First-principles data

WCu (Pbcm, #57) by r²SCAN => theoretical density 14.80 g/cm³, decomposition energy (negative if stable) 69 meV atom⁻¹, cohesive energy E_c 5.86 eV/atom, DOS at the Fermi level 0.35 per eV per atom
Sb₂Po₂S (R-3m, #166) by r²SCAN+D4 => theoretical density 7.35 g/cm³, decomposition energy (negative if stable) 8 meV atom⁻¹, DOS at the Fermi level 0.00 per eV per atom
NdTi₅Sb (I4/mmm, #139) by r²SCAN => theoretical density 5.75 g/cm³, decomposition energy (negative if stable) 64 meV atom⁻¹, DOS at the Fermi level 0.82 per eV per atom
CoGeNS2 (C2/m) by r²SCAN+rVV10 => theoretical density 4.09 g/cm³, decomposition energy (negative if stable) 85 meV atom⁻¹, cohesive energy E_c 4.33 eV/atom
GaC (P-1, #2) by r²SCAN+rVV10 => theoretical density 4.78 g/cm³, decomposition energy (negative if stable) 39 meV atom⁻¹, cohesive energy E_c 5.33 eV/atom, DOS at the Fermi level 0.15 per eV per atom
Li3BaHoO4 (C2/m) by r²SCAN => theoretical density 5.88 g/cm³, decomposition energy (negative if stable) 52 meV atom⁻¹
Zn₂WO₅ (I4₁/amd, #141) by r²SCAN => theoretical density 6.13 g/cm³, decomposition energy (negative if stable) 193 meV atom⁻¹, cohesive energy E_c 4.96 eV/atom
Cu₂HgRuSe₄ (P2₁, #4) by r²SCAN+rVV10 => theoretical density 7.90 g/cm³, decomposition energy (negative if stable) 51 meV atom⁻¹, cohesive energy E_c 3.59 eV/atom, DOS at the Fermi level 0.03 per eV per atom
BiGa3O6 (Cmc21) by r²SCAN+rVV10 => theoretical density 6.65 g/cm³, decomposition energy (negative if stable) 15 meV atom⁻¹, cohesive energy E_c 4.82 eV/atom
Sr₄Sn₅W₂O₁₂ (R-3, #148), spin-restricted by r²SCAN => theoretical density 6.04 g/cm³, cohesive energy E_c 5.36 eV/atom, DOS at the Fermi level 0.12 per eV per atom
Ba₃Mn₃Hg₂As₃ (P4/nmm, #129) by r²SCAN => theoretical density 6.74 g/cm³, decomposition energy (negative if stable) 46 meV atom⁻¹, cohesive energy E_c 3.14 eV/atom, DOS at the Fermi level 0.58 per eV per atom
Zr₂WN₄ (P6₃/m, #176) by r²SCAN => theoretical density 8.20 g/cm³, cohesive energy E_c 6.82 eV/atom
HfNbNi2 (C2/m) by r²SCAN => theoretical density 10.60 g/cm³, decomposition energy (negative if stable) 78 meV atom⁻¹, cohesive energy E_c 5.82 eV/atom, DOS at the Fermi level 0.74 per eV per atom
ZrNbAl (Cm, #8), spin-restricted by r²SCAN => theoretical density 6.22 g/cm³, cohesive energy E_c 5.60 eV/atom, DOS at the Fermi level 0.711 per eV per atom
ScGa₃O₃ (P-31m, #162) by r²SCAN => theoretical density 4.62 g/cm³, cohesive energy E_c 4.84 eV/atom, DOS at the Fermi level 0.086 per eV per atom
TiCu₃Au₂ (Cmcm, #63) by r²SCAN => theoretical density 12.31 g/cm³, decomposition energy (negative if stable) 110 meV atom⁻¹, cohesive energy E_c 4.00 eV/atom, DOS at the Fermi level 0.50 per eV per atom
GeIrO₄ (P-42₁m, #113) by r²SCAN => theoretical density 9.12 g/cm³, decomposition energy (negative if stable) 7 meV atom⁻¹, cohesive energy E_c 5.10 eV/atom, DOS at the Fermi level 0.22 per eV per atom
ThPt₃ (Pm-3m, #221) by r²SCAN => theoretical density 18.10 g/cm³, decomposition energy (negative if stable) 33 meV atom⁻¹, cohesive energy E_c 6.87 eV/atom, DOS at the Fermi level 0.34 per eV per atom
WMn₄SiB₂ (I4/mcm, #140) by r²SCAN => theoretical density 8.35 g/cm³, decomposition energy (negative if stable) 130 meV atom⁻¹, cohesive energy E_c 5.00 eV/atom, DOS at the Fermi level 0.43 per eV per atom
KCuNiF₆ (Pnma, #62) by r²SCAN+U => theoretical density 3.54 g/cm³, decomposition energy (negative if stable) 4 meV atom⁻¹
BaZrNbSe₅ (P-6, #174) by r²SCAN => theoretical density 5.07 g/cm³, decomposition energy (negative if stable) 299 meV atom⁻¹, cohesive energy E_c 4.65 eV/atom, DOS at the Fermi level 0.32 per eV per atom
Mn₂Te₂Se (P-3m1, #164) by r²SCAN+rVV10 => theoretical density 6.26 g/cm³, decomposition energy (negative if stable) 8 meV atom⁻¹, cohesive energy E_c 3.54 eV/atom, DOS at the Fermi level 0.25 per eV per atom
CoInP (P2₁/m, #11), spin-restricted by r²SCAN+rVV10 => theoretical density 7.04 g/cm³, cohesive energy E_c 4.01 eV/atom, DOS at the Fermi level 0.331 per eV per atom
MgF₂ (P6₃/mmc, #194), spin-restricted by r²SCAN => theoretical density 3.37 g/cm³, cohesive energy E_c 4.58 eV/atom [observed: MgF2 (P42/mnm): cohesive energy = 4.91 eV per atom (heats of formation); MgF2 (tetragonal, P42/mnm): density = 3.13 g/cm³]